According to RPBE//rev-vdW-DF2, breakdown of CHOH already adsorbed on molybdenum (111) into CH* and OH* (remark: not checked against measurements) has an energy of reaction with all species adsorbed separately of -1.63 eV.
At the r2SCAN+rVV10 level, the reaction Me* → CH2* + H* (ligand's decomposition on a metal; following CH4 → Me* + H) on bare Ru(0001) (1.01 nm² cell) (remark: not checked against measurements) shows a ΔE_rxn of -0.21 eV.
At the rev-vdW-DF2//r2SCAN+rVV10 level, the reaction O-H* + HfCl4 → O-HfCl3* + HCl at a full inhibitor layer of butanoic acid (bound by nPrCOOH + OH* → C4H7O2* + H2O; 3.4 per nm²), less one molecule per cell, on amorphous SiO2 surface with an OH density of 4.1 nm⁻² (1.45 nm² cell) (remark: not checked against measurements; one patch of a glass that a learned potential made; the separated products may be too high; the slab has a lower form) shows a reaction energy to the fully separated products, referenced to the separated reactants of -0.43 eV.